{"formula": "tetragonal Co2B(101) grown on inverse perovskite Ti3AlN(110)", "xc": "r²SCAN+rVV10", "work of separation [J/m²]": 4.74, "shortest distance across [Å]": 2.25, "contact potential [eV]": 1.11}
{"formula": "LuZr/a-ZrO2 interface", "xc": "r²SCAN with HSE06 band edges", "remark": "a learned potential made the glass; doubtful", "hole barrier [eV]": 4.27}
{"formula": "hexagonal Ru(10-10) grown on hexagonal AlN(10-10), lattice match 2", "xc": "r²SCAN+rVV10", "remark": "this method failed a lab check: work of separation", "work of separation [J/m²]": 2.87}
{"formula": "body-centered cubic Li(100) grown on tetragonal MoO2(001)", "xc": "r²SCAN+rVV10", "work of separation [J/m²]": 2.39, "shortest distance across [Å]": 1.89, "contact potential [eV]": -1.23}
{"formula": "hexagonal Zr(0001) grown on tetragonal SrS2(112)", "xc": "r²SCAN+rVV10", "remark": "this method failed a lab check: work of separation", "work of separation [J/m²]": 3.33}
{"formula": "cubic TiN(100)/Nowotny–Juza LiZnP(110) contact", "xc": "r²SCAN+rVV10 with HSE06 band edges", "remark": "this method failed a lab check: a barrier's change between two metals on one substrate", "electron barrier [eV]": 0.737, "hole barrier [eV]": 1.12}
{"formula": "Fm-3m Al(110) on Pnma BaH2(100)", "xc": "r²SCAN+rVV10", "remark": "this method failed a lab check: work of separation", "work of separation [J/m²]": 1.10}
{"formula": "hexagonal Mg(0001) grown on hexagonal SrAgP(10-12), lattice match 2", "xc": "r²SCAN+rVV10", "remark": "this method failed a lab check: work of separation", "work of separation [J/m²]": 1.18}